Computed values

[r2SCAN] Al₃Tb [R3̄m]: root-mean-square Fermi speed ⟨v_F²⟩^(1/2) = 6.58 10⁵ m/s, plasma energy along the a direction = 4.16 eV, plasma frequency along the b axis = 4.16 eV, ωp,c = 4.30 eV
[r2SCAN] Al₇Cu₅Hf [Imm2]: root-mean-square Fermi speed ⟨v_F²⟩^(1/2) = 6.41 10⁵ m/s, plasma energy along the a direction = 5.03 eV, plasma frequency along the b axis = 3.90 eV, ωp,c = 3.42 eV
[r2SCAN] InNi₄Zr [F4̄3m]: root-mean-square Fermi speed ⟨v_F²⟩^(1/2) = 2.55 10⁵ m/s, plasma energy along the a direction = 3.13 eV, plasma frequency along the b axis = 3.13 eV, ωp,c = 3.13 eV
[r2SCAN] Al₃Mn [I4/mmm]: root-mean-square Fermi speed ⟨v_F²⟩^(1/2) = 4.77 10⁵ m/s, plasma energy along the a direction = 4.28 eV, plasma frequency along the b axis = 4.28 eV, ωp,c = 3.36 eV
[r2SCAN] SnIrHf [P6̄2m]: root-mean-square Fermi speed ⟨v_F²⟩^(1/2) = 6.24 10⁵ m/s, plasma energy along the a direction = 0.84 eV, plasma frequency along the b axis = 0.84 eV, ωp,c = 5.00 eV
[r2SCAN] FeAl3Si2 [Pbcn]: root-mean-square Fermi speed ⟨v_F²⟩^(1/2) = 3.69 10⁵ m/s, plasma energy along the a direction = 2.19 eV, plasma frequency along the b axis = 2.12 eV, ωp,c = 3.62 eV
[r2SCAN] tau-AlMn [P4/mmm]: root-mean-square Fermi speed ⟨v_F²⟩^(1/2) = 5.04 10⁵ m/s
[r2SCAN] Rh₂Ca₂Sb [C2/c]: root-mean-square Fermi speed ⟨v_F²⟩^(1/2) = 4.67 10⁵ m/s, plasma energy along the a direction = 2.46 eV, plasma frequency along the b axis = 1.68 eV, ωp,c = 3.34 eV
[r2SCAN] AlCuNi [Cmcm]: root-mean-square Fermi speed ⟨v_F²⟩^(1/2) = 7.85 10⁵ m/s
[r2SCAN] ScTi2Al5 [I4/mmm]: root-mean-square Fermi speed ⟨v_F²⟩^(1/2) = 3.86 10⁵ m/s, plasma energy along the a direction = 3.83 eV, plasma frequency along the b axis = 3.83 eV, ωp,c = 3.06 eV
[r2SCAN] Ir₃Hf [Pm3̄m]: root-mean-square Fermi speed ⟨v_F²⟩^(1/2) = 5.65 10⁵ m/s, plasma energy along the a direction = 5.94 eV, plasma frequency along the b axis = 5.94 eV, ωp,c = 5.94 eV
[r2SCAN] Ni₆NaGe₄ [P6̄m2]: root-mean-square Fermi speed ⟨v_F²⟩^(1/2) = 3.90 10⁵ m/s, plasma energy along the a direction = 2.83 eV, plasma frequency along the b axis = 2.83 eV, ωp,c = 3.99 eV
[r2SCAN] orthorhombic NiTiSi [Pnma]: root-mean-square Fermi speed ⟨v_F²⟩^(1/2) = 2.32 10⁵ m/s, plasma energy along the a direction = 0.88 eV, plasma frequency along the b axis = 1.23 eV, ωp,c = 0.96 eV
[r2SCAN] NiScGe [Pnma]: root-mean-square Fermi speed ⟨v_F²⟩^(1/2) = 4.11 10⁵ m/s, plasma energy along the a direction = 3.15 eV, plasma frequency along the b axis = 4.45 eV, ωp,c = 2.82 eV
[r2SCAN] Ir₃Lu₂Si [R3̄m]: root-mean-square Fermi speed ⟨v_F²⟩^(1/2) = 4.55 10⁵ m/s, plasma energy along the a direction = 3.56 eV, plasma frequency along the b axis = 3.56 eV, ωp,c = 5.45 eV
[r2SCAN] Ir₃NdSi₂ [Imma]: root-mean-square Fermi speed ⟨v_F²⟩^(1/2) = 6.01 10⁵ m/s, plasma energy along the a direction = 4.81 eV, plasma frequency along the b axis = 2.53 eV, ωp,c = 2.65 eV